| formula | symmetry | system | method | remark | calculated energy gap [eV] |
|---|---|---|---|---|---|
| Ba$_{2}$Cd$_{4}$InSi$_{3}$ | P$\bar{4}$m2, #115 | on the lattice of Ba2Ag4InSi3 | HISS | - | 0.00 |
| Ag$_{3}$P$_{11}$ | Cm, #8 | +2% biaxial strain in the (100) plane | r2SCANh | - | 1.58 |
| Ba3HfZr2Sb6 | C2/m | - | HISS | - | 0.00 |
| Sr$_{2}$NiH$_{4}$ | I4/mmm, #139 | - | vdW-DF-cx | - | 0.27 |
| LaFePdSb$_{2}$ | P4/nmm, #129 | - | vdW-DF2 | - | 0.00 |
| La2VNiO6 | R-3 | +1% biaxial strain in the (0001) plane, other dimensions held | HSE06 | not the ground state | 2.78 |
| Zn$_{3}$Hg$_{5}$Se$_{4}$Te$_{4}$ | Cm, #8 | - | LDA | - | 0.00 |
| In$_{5}$AlP$_{5}$Sb | Pmm2, #25 | +2% uniaxial strain along [100] | PBEsol | - | 0.16 |